Compound; Symmetry; Method; 5s orbital population per Te atom (occupied states); DOS-weighted average of E − E_VBM over occupied Te 5s states [eV]; 5p orbital population per Te atom (occupied states); DOS-weighted average of E − E_VBM over occupied Te 5p states [eV]; 2p orbital population per O atom (occupied states); DOS-weighted average of E − E_VBM over occupied O 2p states [eV]
Tl2Ni2TeO6; C2/m, monoclinic; r²SCAN+U; 0.7; -9.82; 1.3; -5.82; 5.0; -3.11